formula & system & method & remark & result \\
\hline
Li-doped Zn₀.₆₇Mg₀.₃₃O in the planar-constrained layered hexagonal phase (8.33% cation substitution, compensating vacancies at 4.17% of O sites) & stress-free, one quasi-random Zn28Mg16Li4O46 cell & r2SCAN+rVV10 & - & effective CN of O 4.6; mean bond length around O 2.020 Å \\
ZrO₂:(Mg,Nb) in the polar Pca2₁ phase, on 6.25% and 12.5% of cation sites respectively & stress-free, one quasi-random Zr26Nb4Mg2O64 cell & r2SCAN+rVV10 & - & effective CN of O 3.3; mean bond length around O 2.123 Å \\
rock salt Zn0.67Mg0.33O with Ce on 4.17% of the cation sites and compensating vacancies on 4.17% of the cation sites & stress-free, one quasi-random Zn28Mg16Ce2O48 cell & r2SCAN+rVV10 & - & effective CN of O 5.6; mean bond length around O 2.118 Å \\
Mg/W co-doped orthorhombic Pbcn HfO₂ with 6.25% Mg and 6.25% W on the cation sites & stress-free, one quasi-random Hf28Mg2W2O64 cell & r2SCAN+rVV10 & - & effective CN of O 2.8; mean bond length around O 2.058 Å \\
tetragonal (P42/nmc) Hf0.25Zr0.75O2 with Si on 3.12% of the cation sites & stress-free, one quasi-random Zr24Hf7SiO64 cell & r2SCAN+rVV10 & - & effective CN of O 3.2; mean bond length around O 2.115 Å \\
polar orthorhombic (Pca21) Hf0.5Zr0.5O2 with Ta on 12.5% of the cation sites and N on 6.25% of the anion sites & stress-free, one quasi-random Hf14Zr14Ta4O60N4 cell & r2SCAN+rVV10 & - & effective CN of O 3.4; mean bond length around O 2.130 Å; effective CN of N 3.7; mean bond length around N 2.102 Å \\
ZrO₂:(Mg,Mo) in the polar Pca2₁ phase, on 6.25% and 6.25% of cation sites respectively & stress-free, one quasi-random Zr28Mg2Mo2O64 cell & r2SCAN+rVV10 & - & effective CN of O 3.3; mean bond length around O 2.117 Å \\
tetragonal (P42/nmc) HfO2 with Mg on 6.25% of the cation sites and Nb on 12.5% of the cation sites & stress-free, one quasi-random Hf26Nb4Mg2O64 cell & r2SCAN+rVV10 & the tetragonal cell is distorted, and is tetragonal only on average & effective CN of O 3.1; mean bond length around O 2.104 Å \\